Calculated properties

- SrLiAs (space group P63/mmc): r²SCAN+rVV10 electron effective mass 0.42 m_e
- KNa2H3 (space group Immm): r²SCAN+D3(BJ) electron effective mass 0.76 m_e
- KIn$_3$Br$_4$ (space group No. 65): rev-vdW-DF2 (remark: doubtful) electron effective mass 0.32 m_e
- CdZn$_3$STe$_3$ (space group No. 160): MS0 electron effective mass 0.11 m_e
- MgCdZn$_2$O$_4$ (space group No. 119): LDA (VWN) (remark: doubtful: the gap is so narrow that the bands may be inverted) electron effective mass 0.20 m_e
- MgZn$_2$SSe$_2$ (space group No. 119): BEEF-vdW electron effective mass 0.16 m_e
- Cs$_3$BS$_2$O (space group No. 6): HLE16 electron effective mass 1.22 m_e
- Mg3Te2S (space group Cc): r2SCAN meta-GGA electron effective mass 0.22 m_e
- Rb3SeO4H (space group P-43m): DFT (PBEsol) (remark: doubtful: two programs disagree under PBEsol) electron effective mass 1.09 m_e
- AlInGaBSbAs$_3$ (space group No. 6): HSE06 hybrid DFT electron effective mass 0.17 m_e
- AgAlSiTe$_4$ (space group No. 82): DFT (PBEsol) electron effective mass 0.41 m_e
- In$_2$S$_2$Se (space group No. 9): HISS+SOC electron effective mass 0.23 m_e
- HfSeH2 (space group R3m): HSE12s electron effective mass 0.30 m_e
- CsC$_2$N$_2$Br (space group No. 166): HSE06 hybrid DFT electron effective mass 0.97 m_e
- CuSiAsS (space group R3m): HSE06 hybrid DFT electron effective mass 0.26 m_e
- Ag$_3$SeF (space group No. 146): DFT (PBEsol) electron effective mass 0.78 m_e